At the PBE+D3(BJ) level, AuInH₄ (space group Cmmm, no. 65) shows an enthalpy of formation of 0.33 eV per atom.
At the PBE+U level, CdV₃O₇ (space group R3̄, no. 148) shows an enthalpy of formation of -2.24 eV per atom.
At the SCAN level, cubic perovskite PbTiO₃ (relaxed from Pmmm) shows an enthalpy of formation of -2.59 eV per atom. Measurements on PbTiO3 (distorted CaTiO3 type, P4mm) find a formation enthalpy of -286.5 kcal/mol (298 K).
According to MACE-MPA-0+D3(BJ) (machine-learned potential), In₆Se₅S (space group Cm, no. 8) has an enthalpy of formation of -0.52 eV per atom.
According to DFT-PBEsol, Sc₂Si₂O₇ (space group P2₁/m, no. 11) has an enthalpy of formation of -3.18 eV per atom.
At the DFT-PBEsol level, RbNaNiF₄ (space group I4mm, no. 107) shows an enthalpy of formation of -2.22 eV per atom.
According to MACE-MPA-0 (machine-learned potential), PbTiCO (space group P3m1) (remark: doubtful: it includes the strain energy of another functional's geometry) has an enthalpy of formation of -0.70 eV per atom.
At the DFT-PBEsol level, ZnGa₄ (space group Ccce, no. 68) shows an enthalpy of formation of 0.03 eV per atom.
At the DFT-r2SCAN level, TiTaO₄ (space group I4₁md, no. 109) shows an enthalpy of formation of -3.18 eV per atom.
According to DFT-PBEsol, Hf₄NbN₅ (space group R3̄m, no. 166) (remark: doubtful) has an enthalpy of formation of -1.83 eV per atom.
According to PET-OMat-S (machine-learned potential), In₄Sb₃Bi (space group Cm, no. 8) has an enthalpy of formation of -0.08 eV per atom.
According to BLYP, TiMoCN (space group R3m, no. 160) has an enthalpy of formation of -0.73 eV per atom.
At the PET-MAD-S 1.6 (machine-learned potential) level, La2AsF2Cl (space group P4mm) shows an enthalpy of formation of -3.18 eV per atom.
At the DFT-PBE level, LaY₂ScO₆ (space group Cm, no. 8) shows an enthalpy of formation of -3.46 eV per atom.
According to SevenNet-0+D3(BJ) (machine-learned potential), CuAu-ordered GaAlN₂ has an enthalpy of formation of -1.08 eV per atom.
According to r2SCAN+rVV10, LiSn2C4 (space group Amm2) (remark: doubtful: it includes the strain energy of another functional's geometry) has an enthalpy of formation of 0.73 eV per atom.
According to DFT-PBE, Ba₂SnPbO₆ (space group P4/mmm, no. 123) has an enthalpy of formation of -1.91 eV per atom.
At the MACE-MPA-0 (machine-learned potential) level, In₅Au₂Sb₇ (space group R3m, no. 160) shows an enthalpy of formation of -0.05 eV per atom.
According to DFT-PBE, CaIn2ZrO6 (space group R32) has an enthalpy of formation of -2.20 eV per atom.
At the MACE-MPA-0 (machine-learned potential) level, AgBiNCl (space group R3m, no. 160) (remark: doubtful: it includes the strain energy of another functional's geometry) shows an enthalpy of formation of 0.13 eV per atom.
At the PET-MAD-S 1.6 (machine-learned potential) level, Li₃AgB₄C₄ (space group P2/m, no. 10) shows an enthalpy of formation of -0.26 eV per atom.
At the optB86b-vdW level, Al₅Co₂MnPtNi (space group Pm, no. 6) (remark: doubtful: it includes the strain energy of another functional's geometry) shows an enthalpy of formation of -0.61 eV per atom.
According to DFT (LDA), AgCuNiSn (space group F-43m) (remark: doubtful: it includes the strain energy of another functional's geometry) has an enthalpy of formation of 0.06 eV per atom.
At the DFT-r2SCAN level, SnSiO4 (space group I41md) (remark: doubtful: it includes the strain energy of another functional's geometry) shows an enthalpy of formation of -2.26 eV per atom.